Calculated properties

α-cristobalite SiO2(101) slab with single (Q3) silanols at a coverage of 4.9 nm⁻², C atom (bonded to 2 H, C and Al; C-C 1.54 Å, C-Al 1.95 Å) of intact adsorbed AlEt2Cl, at a coverage of 0.61/nm²
functional: PBEsol ΔSCF on r²SCAN+rVV10 geometries
remark: not checked against measurements
core-level C 1s binding-energy shift (relative to C bonded to 2 H, C and Al in gaseous AlEt2Cl): -1.13 eV

ordered Hf0.5Zr0.5O2 [Pc], titanium–aluminum defect pair (Ti_Hf–Al_Hf), polar orthorhombic phase, Hf and Zr in alternate (001) planes, charge 0, spin 1/2, about C1 symmetry, nucleus: Zr with 7 O at 2.05 to 2.34 Å, 3.57 Å from the atom with the most spin
functional: HSE06
remark: a lower, rearranged state exists
quadrupole interaction constant eQV_zz/h for zirconium-91: -27.7 MHz
η_EFG: 0.81
spin-up minus spin-down electron count in the atom's Voronoi cell: -0.001 electrons
site-projected net spin of s character (PAW sphere): -0.001 electrons
atomic d spin population ρ_d (PAW sphere): -0.001 electrons

Ge(100)-(2×1), with one OH and one H on each dimer, and every OH on the same side of the row, Si atom (in C4H13N2Si; bonded to H and 2 N, and to O of the surface) of the adsorbed product of the step O-H* + SiH(NMe2)3 → O-SiH(NMe2)2* + HNMe2, coverage 0.78 per nm²
functional: r²SCAN+rVV10
remark: the product may have lower forms
d(Si–H): 1.49 Å
minimum bond distance r_min(Si–N): 1.70 Å
longest Si–N bond length: 1.73 Å
r(Si_ads–O_surf): 1.63 Å
z coordinate relative to the highest non-hydrogen atom of the slab without adsorbate: 0.7 Å

AlH(CH3)2* → AlH(CH3)* + CH3* step on Al-terminated Al3Ta(110) already holding 8.6 CH3* per nm², slab cell with a surface area of 1.4 nm²
functional: r²SCAN+rVV10//rev-vdW-DF2
remark: the same calculation in rev-vdW-DF2 missed its lab check on clean surfaces' barriers; the layer has a lower arrangement that the search missed; the surface itself rearranges; the layer rearranges into a higher form than its reference, and a lower one may exist; only an estimate, as no saddle converged; a reactant or product has no intact minimum; it binds differently on the clean surface
difference in gas-referenced transition-state energy between the covered and clean surfaces (covered − clean): 1.28 eV

a-Si3N4 surface at coverages of 4.3 nm⁻² for NH2 and 4.3 nm⁻² for NH, etch step (*N)SiF3 + HF(g) + H2O(g) → *NH + H2O(g) + SiF4(g) (HF breaking the last Si-N back bond, with H2O as the proton's relay; once the site has reacted with 2 HF), at the Si atom initially coordinated to three F at 1.58, 1.58 and 1.58 Å and one N at 1.67 Å, breaking the 1.67 Å bond, 1.16 nm² supercell
functional: RPBE//r²SCAN+rVV10
remark: not checked against measurements; its edge-sharing tetrahedra may be unusually reactive; one patch of a glass that a learned potential made; one site of one small amorphous model; the surface is metastable, as it has a lower form
net energy change from isolated reactants to isolated products: -0.52 eV
energy change on forming the adsorbed products from the separated reactants: -0.47 eV
total desorption energy of the two gaseous products: -0.05 eV

clean (100) facet of MgO, ordered monolayer of the carboxylic acid C13H26O2 (R-COOH → RCOO* + H*, R = dodecyl, H* on a surface anion), 4.55 molecules/nm², 2 per cell
functional: r²SCAN+rVV10 on rev-vdW-DF2 geometries
remark: this kind of calculation missed its lab check; such changes were mostly too negative
surface-dipole contribution to the work function change on coating (vacuum-level step, no band bending): 0.87 eV

gas-phase ligand exchange between TaHI4 and SiH4 to form TaH2I3 and SiH3I
functional: ωB97M-V//ωB97X-D3(BJ)
κ_Eckart (highest TS, 100 °C): 1
κ_Eckart (highest TS, 200 °C): 1
κ_Eckart (highest TS, 300 °C): 1
κ_Eckart (highest TS, 400 °C): 1

zircon (ZrSiO4), boron atom occupying a silicon lattice site
functional: HSE06
remark: a charge may not be stable; the carriers may be the host's own; the host's gap may be too narrow; not checked against measurements
transition level ε(+1/+2) measured from the VBM: 0.21 eV
transition level ε(+1/+2) measured down from the CBM: 6.25 eV

orthorhombic HfO2 [Pca2_1], polar orthorhombic, shortest axis b and longest a, shear system (001)[100], other five stress components relaxed
functional: r²SCAN
length of the most stretched Hf–O bond at 7.4% shear strain: 2.426 Å

amorphous ternary oxide containing indium and zinc in a mole ratio of 5 to 1, O atom (bonded to 3 In; 2.89 Å from the defect) at an O vacancy holding two H (charge 0; as two H on metals; the missing O was bonded to 3 In; nearest metals In at 1.8 Å, In at 2.2 Å, In at 2.3 Å, In at 3.1 Å and In at 3.3 Å)
functional: r²SCAN
remark: such values missed their lab check; a learned potential made the glass; includes a lasting rearrangement of the glass
¹⁷O QCC (C_Q): 5.73 MHz
quadrupolar asymmetry: 0.18

bare TiN(100) facet, reaction RuCp2 → Ru(C5H5)* + C5H5* (dissociative adsorption), in-plane supercell area 1.16 nm²
functional: RPBE//r²SCAN+rVV10
remark: r2SCAN+rVV10 missed its lab check on barriers; a barrierless path may exist; a higher saddle may lie on the way; the saddle covers only a later part of the step; the saddle covers only part of the step
backward reaction barrier: 0.27 eV

CuAu-I ordered In0.5Ga0.5As [P-4m2], vacancy–sulfur defect pair (V_Ga–S_As), ordered alloy, lowest-energy configuration for each charge state
functional: HSEsol
remark: not checked against measurements
defect relaxation volume for q = 0: -16.1 Å3
slope of the defect formation energy versus biaxial strain in the (001) plane (tensile positive) for charge state 0: 32 meV/%
lower limit over orientations of the formation energy vs. tensile strain slope, [100] uniaxial stress in the tetragonal setting, charge 0: -14 meV/%
strain coefficient of the formation energy (tension positive) for uniaxial loading along [100] of the tetragonal cell with free lateral relaxation, most positive over orientations, charge 0: 45 meV/%

hafnon (HfSiO4), titanium atom occupying a hafnium lattice site, overall spin moment 1 μB when the defect charge is +1, 0 μB when it is 0
functional: HISS
remark: such values missed their lab check
vertical optical emission energy, conduction band to defect, charge +1 before capture: 5.86 eV
vertical photoionization energy for hole emission from charge state +1: 2.35 eV

amorphous InGaZnO4, O atom (bonded to 3 Ga; 2.99 Å from the defect) at an O vacancy with one H 4.2 Å away (charge -1; as H on metal; the missing O was bonded to 2 In, 1 Ga and 1 Zn; the metals nearest to the vacant site are In at 1.6 Å, In at 2.0 Å, Zn at 2.2 Å, Ga at 3.3 Å and Ga at 3.4 Å)
functional: r²SCAN
remark: not checked against measurements; a learned potential made the glass; metals trap two of the electrons, and in HSE06 such forms are almost never as stable as charge +1; without the cell's charged background, about 0.2 eV higher per unit of positive charge; with the core hole its sign may differ
initial-state O 1s core-level binding energy shift relative to the O average in the defect-free film: 0.25 eV
initial-state O 1s core-level shift (CLS) from the same atom's binding energy in the pristine structure: 0.20 eV

4H-SiC, magnesium–carbon defect pair (Mg_Si–C_Si), 4H polytype, charge +1, spin 3/2, on the hexagonal site of Si and the quasi-cubic site of Si, about Cs symmetry, nucleus: C with 3 C at 1.42 to 1.55 Å, part of the defect, 2.71 Å from the atom with the most spin
functional: r²SCAN on HSE06 geometries
remark: in a test radical the isotropic part was over 25% off the all-electron value
isotropic ¹³C hyperfine coupling constant: 0.92 MHz
dipolar ¹³C hyperfine coupling constant T (A∥ = a_iso + 2T): -1.19 MHz

cubic Dy2O3, vanadium atom occupying a dysprosium lattice site, Wyckoff position 24d, coordinated by 6 O at an average distance of 2.28 Å
functional: r²SCAN with HSE06 band edges
remark: less sure for a partly filled d or f shell; the host's gap may be too narrow; this method missed its lab check
transition level ε(+1/+2) measured from the VBM: 2.27 eV
transition level ε(+1/+2) measured down from the CBM: 3.18 eV
transition level ε(0/+1) measured from the VBM: 2.94 eV
transition level ε(0/+1) measured down from the CBM: 2.52 eV
transition level ε(-1/0) measured from the VBM: 4.38 eV
transition level ε(-1/0) measured down from the CBM: 1.08 eV